First-principles data

Calculations on a neutral Ru-site vacancy (next to 2 Nb and 6 Ti) in Ti<sub>3</sub>Ta<sub>2</sub>NbRu<sub>6</sub> (space group P4mm) (simulation box of 24 atoms) with r2SCAN yield a mean outward shift of the defect site's first shell of neighbours of -0.067 Å and a largest shift of a host atom of 0.099 Å. Calculations on a neutral Nb-site vacancy (next to 12 Mn and 4 Nb) in Nb<sub>3</sub>Mn<sub>8</sub>Si (space group P3m1) (simulation box of 36 atoms) with r2SCAN (remark: doubtful) yield a mean outward shift of the defect site's first shell of neighbours of -0.007 Å and a largest shift of a host atom of 0.126 Å. Calculations on a neutral Mg-site vacancy in MgY<sub>2</sub>HfO<sub>6</sub> (space group R3) (simulation box of 40 atoms) with r2SCAN yield a mean outward shift of the defect site's first shell of neighbours of 0.162 Å and a largest shift of a host atom of 0.363 Å. With r2SCAN, we obtain for a neutral Co-site vacancy (next to 8 Co, 2 Pt and 2 Rh) in RhCo<sub>6</sub>Pt (space group P4/mmm) (simulation box of 32 atoms) a mean outward shift of the defect site's first shell of neighbours of -0.010 Å and a largest shift of a host atom of 0.055 Å. Calculations on a neutral Co-site vacancy (next to 10 Co and 2 Ge) in Co<sub>8</sub>Ge (space group I4/mmm) (simulation box of 27 atoms) with r2SCAN yield a mean outward shift of the defect site's first shell of neighbours of -0.011 Å and a largest shift of a host atom of 0.096 Å. Calculations on neutral antisite Ag on the Hf sublattice in HfPd<sub>2</sub>Ag (space group P4/mmm) (simulation box of 32 atoms) with r2SCAN yield a mean outward shift of the defect site's first shell of neighbours of 0.046 Å and a largest shift of a host atom of 0.075 Å. With r2SCAN, we obtain for a neutral Mn vacancy (4-fold site) in Cr3Mn3O8 (space group C2/m) (28-atom cell) (remark: not the ground state) a mean outward shift of the defect site's first shell of neighbours of 0.089 Å and a largest shift of a host atom of 0.292 Å. Calculations on a neutral In-site vacancy (next to 12 Cu, 3 In and 1 Mg) in MgCu<sub>8</sub>In<sub>3</sub> (space group P3m1) (simulation box of 36 atoms) with r2SCAN yield a mean outward shift of the defect site's first shell of neighbours of -0.060 Å and a largest shift of a host atom of 0.402 Å. With r2SCAN, we obtain for neutral antisite Ta on the Zr sublattice in ZrTaCo<sub>4</sub> (space group F-43m) (simulation box of 24 atoms) a mean outward shift of the defect site's first shell of neighbours of -0.032 Å and a largest shift of a host atom of 0.110 Å. With r2SCAN, we obtain for a neutral Si-site vacancy in Sc<sub>4</sub>SiSe<sub>3</sub> (space group I4/mmm) (simulation box of 32 atoms) a mean outward shift of the defect site's first shell of neighbours of 0.147 Å and a largest shift of a host atom of 0.203 Å. Calculations on neutral antisite Au on the Cu sublattice in Au<sub>4</sub>Cu (space group C2/m) (simulation box of 30 atoms) with r2SCAN yield a mean outward shift of the defect site's first shell of neighbours of 0.047 Å and a largest shift of a host atom of 0.073 Å. With r2SCAN, we obtain for a neutral N-site vacancy (site 2 of 4) in ordered Hf<sub>0.375</sub>Zr<sub>0.625</sub>N (space group P-1) (simulation box of 32 atoms) a mean outward shift of the defect site's first shell of neighbours of 0.035 Å and a largest shift of a host atom of 0.039 Å. With r2SCAN, we obtain for a neutral Ag-site vacancy (site 2 of 3) in Ba<sub>2</sub>Ag<sub>4</sub>Zn<sub>3</sub>Ga (space group P-4m2) (simulation box of 30 atoms) a mean outward shift of the defect site's first shell of neighbours of -0.001 Å and a largest shift of a host atom of 0.174 Å. With r2SCAN, we obtain for a neutral Ga-site vacancy in In<sub>2</sub>GaN<sub>3</sub> (space group P31m) (simulation box of 36 atoms) a mean outward shift of the defect site's first shell of neighbours of 0.280 Å and a largest shift of a host atom of 0.361 Å. With r2SCAN, we obtain for a neutral Se vacancy (next to 4 Pb and 2 Sn) in PbSnSe2 (space group P-1) (32-atom cell) a mean outward shift of the defect site's first shell of neighbours of -0.080 Å and a largest shift of a host atom of 0.154 Å. Calculations on neutral antisite Bi on the Sn sublattice in Fe<sub>2</sub>SnBiO<sub>6</sub> (space group R3) (simulation box of 40 atoms) with r2SCAN (remark: not the ground state) yield a mean outward shift of the defect site's first shell of neighbours of 0.201 Å and a largest shift of a host atom of 0.423 Å. Calculations on a neutral Br-site vacancy (site 6 of 6) in CsAg<sub>3</sub>Br<sub>6</sub> (space group P1) (simulation box of 30 atoms) with r2SCAN yield a mean outward shift of the defect site's first shell of neighbours of 0.357 Å and a largest shift of a host atom of 0.806 Å. With PBEsol, we obtain for a neutral Mn-on-Ge antisite in Mn3Ge (space group I4/mmm) (32-atom cell) a mean outward shift of the defect site's first shell of neighbours of -0.053 Å and a largest shift of a host atom of 0.080 Å. Calculations on neutral antisite Po on the Cu sublattice in Ra<sub>2</sub>CuPoO<sub>6</sub> (space group Fm-3m) (simulation box of 40 atoms) with r2SCAN (remark: doubtful: the result may have an error that comes from the set-up or the analysis) yield a mean outward shift of the defect site's first shell of neighbours of 0.020 Å. Calculations on a neutral Sc-site vacancy (site 1 of 3) in Sc<sub>5</sub>S<sub>7</sub> (space group C2/m) (simulation box of 36 atoms) with r2SCAN yield a mean outward shift of the defect site's first shell of neighbours of 0.001 Å and a largest shift of a host atom of 0.181 Å. With r2SCAN, we obtain for a neutral Al-site vacancy (site 1 of 8) in TiW<sub>2</sub>MoAl<sub>12</sub> (space group Pmm2) (simulation box of 32 atoms) a mean outward shift of the defect site's first shell of neighbours of -0.008 Å and a largest shift of a host atom of 0.131 Å. Calculations on a neutral Rb vacancy in Rb2TeO2F4 (space group I4/m) (36-atom cell) with r2SCAN yield a mean outward shift of the defect site's first shell of neighbours of 0.132 Å and a largest shift of a host atom of 0.202 Å. Calculations on neutral antisite Se on the Sc sublattice (site 2 of 3) in Sc<sub>5</sub>Se<sub>8</sub> (space group C2/m) (simulation box of 26 atoms) with r2SCAN yield a mean outward shift of the defect site's first shell of neighbours of -0.010 Å and a largest shift of a host atom of 0.133 Å. Calculations on neutral antisite Y on the Mg sublattice in MgY<sub>2</sub>Pd<sub>3</sub>Al<sub>4</sub> (space group P-4m2) (simulation box of 40 atoms) with r2SCAN yield a mean outward shift of the defect site's first shell of neighbours of 0.110 Å and a largest shift of a host atom of 0.180 Å.